Simulation summary

crystal	case	functional	remark	Zr 3d5/2 BE shift from the substrate signal [eV]
pristine monoclinic ZrO2(-111)	surface Zr atom (bonded to 6 O, and to I of the adsorbate; 1.4 Å below the adsorbate-free surface's top heavy atom; one of 4 alike) beside reacted TiI4 (split into I3Ti (on O and Zr) and I (on Zr)), surface coverage 0.75 nm⁻²	PBEsol ΔSCF on r²SCAN+rVV10 geometries	its lab check passed, but had no case like this; other products may be lower; less sure for a transition metal in a compound	0.02